Calculated properties

Compound & Symmetry & Case & Method & Remark & Result & measured \\
\hline
orthorhombic BaGa₂Se₄ & Cccm, No. 66 & - & DFT-HSE06 & - & calculated direct gap Eg^dir 2.92 eV & - \\
monoclinic Sr(IO₃)₂·H₂O & P2₁/c, No. 14 & - & r²SCAN0 & - & calculated direct gap Eg^dir 6.52 eV; density ρ 4.45 g cm⁻³; formation energy ΔEcp relative to the most competing phases 6 meV atom⁻¹ & - \\
silver subfluoride (Ag₂F) & - & - & DFT-r2SCAN & - & density ρ 8.77 g cm⁻³; formation energy ΔEcp relative to the most competing phases -35 meV atom⁻¹; crystal binding energy relative to isolated atoms 3.05 eV/atom; density of states at the Fermi energy 0.11 per eV per atom & density 8.57 g/cm³ \\
La5SiTe4 & I4/m & - & r²SCAN+rVV10 & - & ΔEf -1.69 eV/atom & - \\
orthorhombic BCTa₂ & Cmcm, No. 63 & - & DFT-PBEsol & - & magnetic moment 0.00 μB per atom & - \\
GeO2 & I-42d & - & DFT-HSE06 & - & largest principal value of the lattice thermal conductivity tensor at 300 K (HSE06, phonon BTE) 11.19 W/m·K & - \\
cubic Al₇Mg & Fm3̄m, No. 225 & wavelength: 555, thickness: 10 & r²SCAN, for the best-conducting or the mean polarisation & - & energy ħω_pl of the lowest plasma resonance (highest-conductivity or mean polarisation) 15.61 eV & - \\
orthorhombic HfS₃Sn & Pnma, No. 62 & - & a model fitted to full electron-phonon transport (PBEsol, on bands fitted to HSE06's) & - & maximum power factor S²σ with holes as carriers 5 μW/(cm K²) & - \\
tetragonal Co₂Fe & I4/mmm, No. 139 & - & r²SCAN, for the best-conducting or the mean polarisation & above a zero of ε1 at 2.21 eV that is too damped to count & energy ħω_pl of the lowest plasma resonance (highest-conductivity or mean polarisation) 8.75 eV & - \\
monoclinic In₂SeTe₂ & Cc, No. 9 & - & evGW0 & - & calculated band gap 2.01 eV & - \\
Ge2SeS & P21/m & - & strained cells' levels (r²SCAN, without spin-orbit coupling) & - & deformation potential E_def of the valence band 2.8 eV & - \\
orthorhombic Ge₄La₃Pd₄ & Immm, No. 71 & (105)-oriented surface & DFT-r2SCAN & - & γ_surf 1.11 J/m² & - \\